Simulation summary

formula & space group & system & experiment & theory & magnetic moment [μB per atom] \\
\hline
MnS2 & - & sheet, two layers, turned 180°, S over Mn & - & r2SCAN & 1.00 \\
FeCoPt₂Pd₂Ni₂ & Pmmm & (1+1) SL & - & PBE & 1.04 \\
C1b MnCoSb & - & - & saturation moment per atom = 1.33 μB (C1b) & PBE & 1.00 \\
Fe₂NiPtB₄ & Pm & (2+2) SL & - & PBEsol & 0.05 \\
CoCl₂ & - & sheet, parallel-stacked bilayer, Cl on top of Co & - & LDA+U & 1.00 \\
CeCuZnP₂ & P3m1 & - & - & r2SCAN & 0.19 \\
Co2FeSi & Fm-3m & - & saturation moment per atom = 1.5 μB (L2_1, ordered bulk samples) & r2SCAN & 1.50 \\
VTe₂ & - & sheet, parallel-stacked bilayer, Te on top of V & - & PW91 & 0.30 \\
NiBr₂ & - & sheet & - & HSE06 & 0.67 \\
SrFeO₂ & P4/mmm & - & - & PBE & 0.74 \\
Ti₂FeNiSn₂ & P4̄m2 & (2+2) SL & - & PBE & 0.26 \\
Co₂Pt₃Ni₃ & Pmmm & - & - & PBE & 0.88 \\